Simulation summary

formula	symmetry	system	method	remark	result
diamond cubic Si	Fd-3m	Au on Si's site next to interstitial Na	hybrid DFT (HSE06)	shallow levels aren't counted	maximum stable charge 1 e; lowest stable charge state q_min -2 e
Nb2InO6 (10-1)	C2/m, #12	O termination above O and NbO	DFT (r2SCAN)	-	surface energy σ 0.4 J m-2
HgxZn1−xSe (x = 0.886)	F-43m, #216	random substitutional alloy	r2SCAN+rVV10	-	formation enthalpy -0.3 eV/atom
ZnMgTe2	I-42d, #122	tellurium-site vacancy, in the growth that favours it most	r2SCAN+rVV10 with HSE06 band edges	further charges may be stable	formation energy with the Fermi level at midgap 2.79 eV
Mg4MnO5	C2/m	(101) surface, ending in Mg4MnO5 over Mg4MnO5, from the bulk band edges	r2SCAN+U	-	CBM depth below vacuum 0.4 eV
Si3N4 (silicon nitride)	P63/m, #176	Ti_{i} diffusion, β-phase, doubly positive, unpaired electrons: 2	hybrid DFT (HSE06)	-	migration barrier along [0 0 1] 0.70 eV
Al10Co2Y (001)	Cmcm, #63	a half layer of Al termination above Al and Co2Al2	DFT (r2SCAN)	-	workfunction 4.3 eV
InCuY (10-10)	P-62m, #189	a half layer of InCuY termination above In	DFT (r2SCAN)	-	average surface stress (fxx + fyy)/2 (positive in tension) 0.8 N/m
PtZnAsO6 (10-10)	P-31c, #163	AsO2 (out of PtAsO2) termination above 2 O, Pt (out of PtAsO2) and 2 O	DFT (r2SCAN)	-	Δz of surface O (positive away from the slab center) 0.20 Å; Δz of surface As (positive away from the slab center) -0.41 Å
Al2SiO4F2 (100)	Pnma, #62	a half layer of O2F4 termination above 2 Al, from the bulk band edges	DFT (r2SCAN)	-	CBM depth below vacuum 3.5 eV
NiTa3S6	P6322	(10-10) surface, ending in half a plane of Ta2S4 over NiTa2S4	DFT (r2SCAN)	-	Δz of surface Ta (positive away from the slab center) -0.32 Å
enargite (Cu3AsS4)	-	sulfur-site vacancy, site 4b at 0.25 0.66 0.37, in the growth that favours it most	r2SCAN with HSE06 band edges	further charges may be stable	formation energy with the Fermi level at midgap 0.98 eV